Simulation summary

r²SCAN-L run on CoPd8 [I4/mmm, No. 139] finished: net magnetization = 0.53 Bohr magnetons per atom
HISS run on Ta4CN [C2/m, No. 12], (010)-oriented surface, t_film = 9.3 Å (remark: doubtful: it includes the strain energy of another functional's geometry) finished: specific surface energy = 3.61 J m-2
TM run on Li2YScSe4 [P2/m, No. 10] finished: calculated maximum bandgap in the neighbourhood of the Fermi energy = 1.451 eV, calculated highest occupied to lowest unoccupied eigenvalue gap = 1.451 eV
DFT-r2SCAN run on enargite (Cu3AsS4), point defect Mn_{As}, sublattice concentration 1/4 (remark: doubtful: the moment doesn't fit the electron count, so bands are partly filled on this k-mesh) finished: total magnetic moment per cell = 2.173 μ_B, largest local spin magnetic moment μ_spin = 3.389 μ_B
DFT-PBEsol run on In2Ga2S5Se [C2], (100) surface, 4.6 Å film finished: calculated band gap Eg = 0.80 eV
DFT (LDA) run on MnAu3 [I4/mmm, No. 139] finished: net magnetization = 1.05 Bohr magnetons per atom
DFT-r2SCAN run on Ta5Co [Cmmm, No. 65] finished: cell parameter a = 4.606 angstrom, lattice parameter b = 13.33 angstrom, unit-cell edge length c = 3.259 angstrom, density = 15.99 g/cm3, mean nearest-neighbor separation = 2.711 angstrom, separation of the closest pair of atoms = 2.673 angstrom
MACE-MPA-0 (machine-learned potential) run on R-Nb2O5 [C2/m, No. 12], (010)-oriented surface, t_film = 5.7 Å finished: specific surface energy = 0.58 J m-2
DFT (LDA) run on Rh8AlGa7 [R3] (remark: doubtful: it includes the strain energy of another functional's geometry) finished: ΔHf = -0.69 eV atom⁻¹
SOGGA run on Ni3Cu2Ga [Cmmm], neutral Ni vacancy (next to 6 Cu, 2 Ga and 4 Ni), 36-atom cell finished: average DOS within approximately ±0.4 eV of the Fermi level = 0.721 states/eV per atom
DFT-r2SCAN run on MgSc2In [Fm-3m], neutral Mg-on-Sc antisite, 32-atom cell, from the pure elements finished: E_f = 0.50 eV
DFT (LDA) run on NbIr8 [I4/mmm] finished: average DOS within approximately ±0.2 eV of the Fermi level = 0.875 states/eV per atom
DFT (LDA) run on C3N [Cmmm], neutral N vacancy, 32-atom cell (remark: doubtful: differences from other cells or methods may come from unequal k-meshes, smearings or other settings) finished: largest local spin magnetic moment μ_spin = 2.959 μ_B
DFT-PBEsol run on Mg6GaO8 [Fm-3m, No. 225], neutral point defect V_{Mg}, 30-atom supercell finished: average DOS within approximately ±0.4 eV of the Fermi level = 0.760 states/eV per atom
DFT-PBEsol run on TiMoSi4 [C2/m, No. 12], (001)-oriented surface, t_film = 7.1 Å finished: specific surface energy = 1.44 J m-2
r²SCAN+rVV10 run on Rh4CuAg4 [Imm2, No. 44] (remark: doubtful: it includes the strain energy of another functional's geometry) finished: mixing energy relative to Rh4Cu5 and Rh4Ag5 in the I4/mmm structure = 22.90 meV atom⁻¹
DFT-HSE06 run on YBiO2I2, point defect Br_{I} (next to 1 Bi, 4 I, 4 O and 4 Y) in a sheet, sublattice concentration 1/8 (remark: doubtful) finished: conduction band minimum below the vacuum level = 4.11 eV
r²SCAN+D3(BJ) run on Sn2S2TeSe [Pmc2_1, No. 26] (remark: doubtful: two programs disagree under rev-vdW-DF2) finished: calculated band gap Eg = 0.00 eV
DFT-r2SCAN run on Ba2AuTe2F2 [P-4m2, No. 115], point defect Br_{Te}, sublattice concentration 1/8 finished: average DOS within approximately ±0.4 eV of the Fermi level = 0.360 states/eV per atom
DFT-HSE06 run on Zn2SeTe [R3m, No. 160], neutral point defect Zn_{Te}, 28-atom supercell finished: calculated maximum bandgap in the neighbourhood of the Fermi energy = 1.137 eV, calculated highest occupied to lowest unoccupied eigenvalue gap = 0.801 eV; vs observed: undoped ZnSe0.5Te0.5 (alloy, F-43m): band gap 2.12 eV
WC run on Cu4Zn2TiGeS8 [Pm, No. 6] (remark: doubtful) finished: hole effective mass mh* harmonically averaged over directions = 0.976 m_e
PET-OMat-S (machine-learned potential) run on TaNi5 [C2/m, No. 12] finished: volume per atom = 11.8 Å3/atom
r²SCAN+SOC run on BaEr2NiO5 [Immm], (100) surface, 3.7 Å film finished: ionization potential (IP) = 3.92 eV
DFT-r2SCAN run on CaYCuTe3 [Cmcm, No. 63], point defect Zr_{Y}, sublattice concentration 1/6 finished: cell parameter a = 4.226 angstrom, lattice parameter b = 14.27 angstrom, unit-cell edge length c = 11.28 angstrom, ⟨d⟩ from the doped site to its 6 NNs = 2.972 angstrom, volumetric strain based on volume per atom = -1.242 %
MACE-MPA-0 (machine-learned potential) run on NaBa2Ta3O9 [P-3m1, No. 164], neutral point defect V_{Ta} (site 1 of 2), vs. pure elements, 30 atoms/cell finished: E_f = 3.54 eV
DFT (LDA) run on ScPd2In7 [I4/mmm, No. 139], (100)-oriented surface, t_film = 9.0 Å finished: E_vac − EF = 4.35 eV
DFT-r2SCAN run on Sn3Si2C [Cm] finished: volume per atom = 21.5 Å3/atom
DFT-HSE06 run on Pt2CuAl [P4/mmm], Sn substituting for Al, 1 in 8 finished: substitution energy E_sub = 1.56 eV
DFT-PBEsol run on Ti2MoMn3, (110) surface slab, approx. thickness 8 Å, Fe instead of the outermost Mn finished: E_vac − EF = 4.59 eV
DFT (LDA) run on tetragonal Cu2CdGeSe4 finished: R at 589 nm = 27.12 %, 589 nm refractive index = 2.927, extinction coefficient k at 589 nm = 0.802, 193 nm refractive index = 2.031, extinction coefficient k at 193 nm = 2.074
PET-OMat-S (machine-learned potential) run on Nb2Cu3Al [P6_3/mmc, No. 194], (10-10)-oriented surface, t_film = 4.3 Å finished: specific surface energy = 1.95 J m-2
r²SCAN+D3(BJ)-ATM run on Ti4NbGa3 [I4/mcm], (100) surface, 10.1 Å film finished: average DOS within approximately ±0.2 eV of the Fermi level = 0.613 states/eV per atom, DOS spin polarization near EF = 8.08 %, largest local spin magnetic moment μ_spin = 1.106 μ_B